DFT results

According to LAK with a full core hole on r2SCAN geometries, an O atom (neighbours Ga at 1.91 Å (which has 4 O), Zn at 1.97 Å (4 O), Zn at 2.05 Å (5 O), In at 2.63 Å (6 O); 1.75 Å from the defect) at an O vacancy (charge +2; the missing O was bonded to 1 In, 1 Ga and 1 Zn; nearest metals Ga at 1.7 Å, Zn at 2.4 Å, In at 2.9 Å, Zn at 3.1 Å and In at 3.6 Å) in amorphous InGaZnO4 (cooled at 270 K/ps) (1 eV broadening, energy scale calibrated to ZnO's measured peak) (remark: not checked against measurements; a learned potential made the glass; the structure isn't a minimum in HSE06) has an oxygen K-edge photoabsorption cross section at peak 1 of 3 of 0.93 Mb, an O K-edge XAS peak cross-section (peak 2 of 3) of 0.92 Mb and an O K-edge NEXAFS cross section at the 3rd of 3 maxima of 0.51 Mb.